DFT results

1. CsNaB2F8 in R-3, rhombohedral: HSE06 theoretical energy band gap 10.2 eV
2. SnAl2V6 in C2/m, monoclinic: r2SCAN nearest-neighbour spacing d(V–V) 2.59 Å, nearest-neighbour V–Al distance 2.65 Å, nearest-neighbour V–Sn distance 2.72 Å
3. IrLa4AsS2 in P2/m, monoclinic: r2SCAN+rVV10 average interband ε₂ between 800 and 2500 nm 7.8
4. Cu2AgAsS4 in I-42m, tetragonal: r2SCAN effective hole mass parallel to the ab plane 0.70 m0, c-axis hole mass m_h,c 0.48 m0
5. ZrNd3Na3Se8 in R-3m, rhombohedral: r2SCAN+rVV10 nearest-neighbour Zr–Se distance 2.74 Å, nearest-neighbour Nd–Se distance 2.93 Å, nearest-neighbour Na–Se distance 2.99 Å
6. VTlBr2F in P4/mmm, tetragonal: r2SCAN+U+rVV10 effective hole mass parallel to the ab plane 8.0 m0, c-axis hole mass m_h,c 6.1 m0
7. RbCoS2O8 in P-1, triclinic: r2SCAN+U hole effective mass at 14 degrees from the crystallographic a direction 4.6 m0, hole mass 6° off [01−1] 9.1 m0, effective hole mass at 25 degrees from the direction perpendicular to the a–c plane 16 m0
8. Cu4Y3Si4 in Immm, orthorhombic: r2SCAN (remark: metallic, and in good metals electrons carry most of the heat) electronic part of the thermal conductivity at 300 K derived from the electrical resistivity via the W–F law 37 W/(m K), B/G ratio 1.39, longitudinal sound velocity 6.25 km/s, shear sound velocity 3.79 km/s, average sound velocity 4.19 km/s, Debye temperature 487 K, κ_min 1.2 W/(m K)
9. SnY4Sb3 in Pm-3m, cubic: r2SCAN+rVV10 main component V_zz of the EFG tensor at Sn 0.00 ×10²¹ V/m², main component V_zz of the EFG tensor at Sb -1.77 ×10²¹ V/m², Sb-site field-gradient asymmetry parameter 0.00, size of the Sb NMR quadrupolar coupling C_Q 23.2 MHz, max. NQR freq. (Sb) 6.97 MHz
10. Hg3Rb5F12 in P-62m, hexagonal: HSE06 highest Hg on-site moment magnitude within atom-centered spheres 0.11 Bohr magnetons
11. Sm3SbO3 in C2/m, monoclinic: r2SCAN (remark: 4f levels left out) rate of change of the band gap with pressure 15.5 meV/GPa, theoretical ∂E_g/∂(ln V) -1.54 eV, theoretical volume deformation potential of the minimum direct band gap -1.50 eV, bulk modulus B 99.4 GPa
12. BiRh4La2As3 in P-4m2, tetragonal: r2SCAN free-carrier plasma frequency 2.99 eV, rms Fermi velocity ⟨v_F²⟩^(1/2) 3.31 ×10⁵ m/s, ρλ 19.4 ×10⁻¹⁶ Ω m², min. plasma freq. 2.47 eV, Drude plasma energy (maximum over directions) 3.22 eV, ρ × λ (best axis) 16.5 ×10⁻¹⁶ Ω m²